1. CsPbVSe4 (P212121): r2SCAN+rVV10 density ρ 5.34 g/cm^3, energy above the lowest-energy combination of other phases 23 meV atom⁻¹, cohesive energy Ec 3.71 eV per atom
2. CoNiB (Pnma): r²SCAN ΔEf -0.18 eV per atom
3. Ba3SrO3 (P-1): r²SCAN maximum on-site magnetic moment 0.03 μB, magnetization 0.00 T, absolute spin polarisation at the Fermi level 0.00 %
4. (10-11) Y2Mn3Al surface (R-3m): r²SCAN work function 2.86 eV
5. CdIn2PbAs4 (I-42m): r2SCAN+rVV10 shear modulus 24 GPa, Young's modulus E 64 GPa
6. Cu2ZnMnIn2O6 (Pm): r2SCAN+U energy above the lowest-energy combination of other phases 35 meV atom⁻¹
7. Li2Zn6FeGaO8(CO3)2 (Pc): r2SCAN+U spin rotation per unit length along the spiral propagation direction 342 ° per nm, spin-spiral period length 2π/q 11 angstrom
8. Sc3MnC4 (Immm), double counting: fixed, bands: pbesol, kelvin: 600: PBEsol+DMFT at 600 K with a fixed double counting, paramagnetic DMFT bandgap Eg in the PM phase 0.0 eV, DMFT quasiparticle mass enhancement m*/mb 2.68, DMFT Sommerfeld coefficient Cel/T per formula unit 30.0 mJ/(mol K²), max. long-lived local moment mz (DMFT, PM phase) 1.56 μB, maximum instantaneous local moment along a single axis (DMFT) 2.40 μB